Calculated properties

rev-vdW-DF2 run on HCN* → CH* + N* on the Al-terminated NiAl(100) surface (remark: not checked against measurements) finished: reaction energy with each species adsorbed separately = -0.78 eV
rev-vdW-DF2 run on reaction SiCH3* → CH3* + Si* on Si-terminated IrSi(011) (axes b < a < c) precovered with 12.7 Si per nm², 1.57 nm² cell (remark: not checked against measurements; the surface itself rearranges) finished: reaction energy with each species adsorbed separately = -0.25 eV
RPBE//rev-vdW-DF2 run on SiCl3F* → SiCl2F* + Cl* on the Si/Ti-terminated C54-TiSi2(131) surface (lattice parameters a < b < c) (remark: not checked against measurements) finished: reaction energy with each species adsorbed separately = -2.19 eV
rev-vdW-DF2 on r²SCAN+rVV10 geometries run on phosphorus-doped oxide (PSG) with 1 P per 8 Si (Si32P4O74 cell), reaction Si-O + CH3OH → Si-OCH3 + H-O of one molecule with one Si-O bond, at one 1.61 Å bond picked as typical, with the attacked Si bonded to 4 O, and the leaving O to 2 Si at an angle of 162° to the bond (remark: the same calculation in r2SCAN+rVV10 missed its lab check on reaction energies; the glass is a bond-switching model) finished: net reaction energy E_rxn (reference: molecule in vacuum and empty glass matrix, negative values favorable) = 0.52 eV
r²SCAN+rVV10 run on clean Si(001)-2×1 terminated by a monolayer of As, reaction In (adatom) + As (top layer) → In (top layer) + As (adatom) (an adatom's exchange into the top layer), 2.36 nm² cell (remark: not checked against measurements) finished: energy of the products relative to the reactants = 0.77 eV
RPBE//rev-vdW-DF2 run on the reaction Al(C2H5)* + H* → Al* + C2H6* on Al-terminated Ni2Al3(10-11) (remark: this method puts whole depositions too far uphill) finished: reaction energy with each species adsorbed separately = 0.12 eV
r²SCAN+rVV10//rev-vdW-DF2 run on HN(CH3)2* dissociation to CH3NHCH2* + H* on the CoSi2(110) surface exposing both Co and Si (remark: not checked against measurements) finished: reaction energy with each species adsorbed separately = -0.23 eV
optB88-vdW//rev-vdW-DF2 run on H-transfer step from adsorbed Ir(CH2CHCH2)(CO)3 to the Ir(100) surface, Ir(CH2CHCH2)(CO)3* → Ir(CH2CHCH)(CO)3* + H* (remark: this method puts whole depositions too far uphill) finished: reaction energy with each species adsorbed separately = -0.38 eV
RPBE//rev-vdW-DF2 run on elementary step *HfNI3 → *HfI3 + *N on the Hf/N-terminated (100) facet of HfN (remark: this method puts whole depositions too far uphill) finished: reaction energy with each species adsorbed separately = 2.76 eV
r²SCAN+rVV10 run on α-cristobalite SiO2(101) at a hydroxyl coverage of 4.9 nm⁻² (one OH per silanol Si), reaction Sn-O-H* + SiMe3(NMe2) → Sn-O-SiMe3* + HNMe2 (next cycle's ligand exchange; following O-H* + SnCl4 → O-SnCl3* + HCl and then O-SnCl3* + H2O → O-SnCl2(OH)* + HCl and then O-SnCl2(OH)* + H2O → O-SnCl(OH)2* + HCl and then O-SnCl(OH)2* + H2O → O-Sn(OH)3* + HCl; the grafted Sn is bonded to one O and one OH of the surface), 1.63 nm² cell (remark: not checked against measurements; the reference surface relaxed to a lower form; the starting fragment isn't quite the equation's) finished: ΔE from infinitely separated reactants to infinitely separated products = -0.85 eV, ΔE (separated reactants → adsorbed products, before desorption) = -1.18 eV, desorption energy of the gas-phase product = 0.33 eV
RPBE//rev-vdW-DF2 run on CH2C(CH)NH* → CH2C(CH)N* + H* on Al/Cu-terminated θ-CuAl2(101) (remark: not checked against measurements; a pose that displaces a surface atom is lower) finished: reaction energy with each species adsorbed separately = -0.13 eV
optB88-vdW//rev-vdW-DF2 run on reaction N2H4* → 2 NH2* on Ru(0001) precovered with 2.0 tmm per nm², 1.02 nm² cell, tmm: trimethylenemethane (remark: not checked against measurements) finished: reaction energy with each species adsorbed separately = -1.86 eV
r²SCAN+rVV10 run on (110) face of GaP, otherwise bare, reaction SH* → S* + H* (decomposition of an adsorbed fragment; the group's H moves to a surface P atom that is three or more bonds from its site, and its S atom bonds to a surface Ga atom that is two bonds from its site) at two bonded surface atoms (Ga-SH and P-H), 1.25 nm² cell (remark: not checked against measurements) finished: total-energy change on reaction = 0.70 eV, reaction energy (to the product, at the best site found) = 0.46 eV
rev-vdW-DF2//r²SCAN+rVV10 run on bare TiN(100), etch step XeF2(g) → 2 F (each on 1 Ti) + Xe (near the surface, with no covalent bond to it) (XeF2 breaking its Xe-F bond), 1.16 nm² cell (remark: not checked against measurements) finished: E(product) − E(separated reactants) = -7.34 eV
optB88-vdW//rev-vdW-DF2 run on the reaction CHCHCCHCHC* → CHCHCCHCH* + C* on Rh(100) (remark: not checked against measurements) finished: reaction energy with each species adsorbed separately = -0.63 eV
r²SCAN+rVV10 run on GeSe glass, reaction Ge-Se + H2O → Ge-OH + H-Se of one molecule with one Ge-Se bond, at one 2.52 Å bond picked for a low transition state, with the attacked Ge bonded to 3 Se, and the leaving Se to 2 Ge at an angle of 89° to the bond (remark: this method missed its lab check on reaction energies; a learned potential made the glass; the attacked bond doesn't fully break) finished: net reaction energy E_rxn (reference: molecule in vacuum and empty glass matrix, negative values favorable) = 0.27 eV